{"formula": "TlInF3", "sg": "C2/m", "case": "(110) surface, 8.4 Å film", "xc": "vdW-DF-cx", "ionisation energy [eV]": 5.98}
{"formula": "NaSbS₂", "case": "(001) film, thickness ~11 Å, Ag replacing the outermost Na atoms", "xc": "optB86b-vdW", "ionisation energy [eV]": 5.24}
{"formula": "SnSSe", "sg": "No. 15", "case": "sheet, 2 ML", "xc": "mBEEF", "ionisation energy [eV]": 6.82}
{"formula": "HgTlCl", "case": "(100) film, about 9 Å thick (on the ordered crystal's own axes)", "xc": "HSE", "ionisation energy [eV]": 5.18}
{"formula": "BiGaSnTe", "sg": "No. 160", "case": "sheet, 2 ML", "xc": "r²SCAN+D3(BJ)", "remark": "doubtful", "ionisation energy [eV]": 3.97}
{"formula": "Cd5OS4", "sg": "I-4m2", "case": "(100) surface, 8.1 Å film", "xc": "HSE", "remark": "doubtful: the cells may differ in a second way, such as a distortion that only some of them made, so their differences needn't come from the stated change", "ionisation energy [eV]": 6.36}
{"formula": "InGa₄P₄Sb", "sg": "No. 44", "case": "(100) facet, thickness t = 6.0 Å", "xc": "HISS", "ionisation energy [eV]": 5.85}
{"formula": "RhSbS₃", "sg": "No. 11", "case": "sheet, 3 ML", "xc": "r²SCAN+D3(BJ)", "ionisation energy [eV]": 5.02}